| Crystal | Space group | Functional | Energy of mixing from Cu2ZnSiSe2Te2 and Ag2ZnSiSe2Te2 in the Fmm2 structure [meV/atom] |
|---|---|---|---|
| CuAgZnSiSe2Te2 | C2, monoclinic | BEEF-vdW | 5.761 |